With GGA-PBEsol, we obtain for YCuSe2 in P21/c a minimum first-shell distance around Se of 2.406 Å and a maximum first-shell Se–neighbour separation r_max of 2.551 Å.
With rVV10, we obtain for W3MoSe7Te in Cm, No. 8 a minimum first-shell distance around Se of 2.561 Å and a maximum first-shell Se–neighbour separation r_max of 2.581 Å.
Calculations on MnSbSe2I in C2/m, No. 12 with GGA-PBE yield a minimum first-shell distance around Se of 2.640 Å and a maximum first-shell Se–neighbour separation r_max of 2.805 Å.
Calculations on HfSn3S3Se5 in Pm with PBE+D3(BJ) yield a minimum first-shell distance around Se of 2.676 Å and a maximum first-shell Se–neighbour separation r_max of 2.756 Å.
Calculations on LiMnSeTe in Cm, No. 8 with GGA-PBEsol yield a minimum first-shell distance around Se of 2.437 Å and a maximum first-shell Se–neighbour separation r_max of 2.522 Å.
With r²SCAN, we obtain for Ge3SeTe2 in C2/m, No. 12 a minimum first-shell distance around Se of 2.850 Å and a maximum first-shell Se–neighbour separation r_max of 2.874 Å.
With r²SCAN, we obtain for ordered PbSe0.5Te0.5 in Pm, No. 6 a minimum first-shell distance around Se of 3.025 Å and a maximum first-shell Se–neighbour separation r_max of 3.262 Å.
Calculations on WMo3SeTe7 in Pm, No. 6 with PBE+D3(BJ) yield a minimum first-shell distance around Se of 2.631 Å and a maximum first-shell Se–neighbour separation r_max of 2.671 Å.
With GGA-PBEsol, we obtain for ordered Sn0.2Ge0.8Se in Cm, No. 8 a minimum first-shell distance around Se of 2.659 Å and a maximum first-shell Se–neighbour separation r_max of 3.042 Å.
Calculations on Al6Se7 in P2_1/m, No. 11 with GGA-PBE yield a minimum first-shell distance around Se of 2.483 Å and a maximum first-shell Se–neighbour separation r_max of 2.744 Å.
Calculations on Mg2Cd2SeTe3 in Cm, No. 8 with r²SCAN yield a minimum first-shell distance around Se of 2.637 Å and a maximum first-shell Se–neighbour separation r_max of 2.702 Å.
Calculations on HfNbSe4 in P2/m with r²SCAN+D3(BJ) yield a minimum first-shell distance around Se of 2.610 Å and a maximum first-shell Se–neighbour separation r_max of 2.649 Å.